DFT results

formula	case	method	remark	result
cubic In2O3	Cu_In, charge 0, spin 1, on the In site with 6 O at a mean 2.18 Å, about S6 symmetry, nucleus: In with 6 O at 2.13 to 2.22 Å, 3.3 Å from the atom with the most spin, mean of 6 alike	DD-PBE0 on HSE06 geometries	-	quadrupole coupling eQVzz/h of ¹¹⁵In 120 MHz; net spin on the atom (in its Voronoi cell) -0.002 electrons
Si dangling bond (back-bonded to two Ge and one O) near the HfO2/SiO2/Si0.75Ge0.25(001) interface with Si0.75Ge0.25 strained to Si	0.4 Å into the Si0.75Ge0.25 from interface 4, the lower (001) face of Si0.75Ge0.25 against SiO2, total charge -1, reaction: Si-H → bare Si + H in a nearby bond	DFT (r2SCAN)	one path at one site in one model; the bonds that change differ from those named; the same calculation in HSE06 missed its lab check	reverse barrier 0.64 eV
amorphous MoO3 with 4.1 × 10¹⁴ OH/cm² (model of Mo native oxide)	reaction O-[C3H9Si]* + MoO2Cl2 → O-MoOCl2(O[C3H9Si])* at a full inhibitor layer of (dimethylamino)trimethylsilane (bound by SiMe3(NMe2) + H* → SiC3H9* + C2H7N; 2.7 per nm²), surface cell area 1.46 nm², p = 10 Pa	transition-state theory on optB88-vdW//r²SCAN+rVV10	not checked against measurements; from a constrained structure, not a true saddle; one patch of a glass that a learned potential made; with estimated vibrations	log10 of the rate constant of the reaction from the adsorbed state in s⁻¹ (400 °C) 5.7
the reaction IrSi(s) + SiHCl3(g) → 1/4 Ir4Si5(s) + 3/4 SiCl4(g) + 1/2 H2(g)	-	rev-vdW-DF2	not checked against measurements	electronic reaction energy -0.13 eV; reaction free energy with each gas at 1 bar (200 °C) -0.17 eV; reaction free energy with each gas at 1 bar (300 °C) -0.18 eV; reaction free energy with each gas at 1 bar (400 °C) -0.18 eV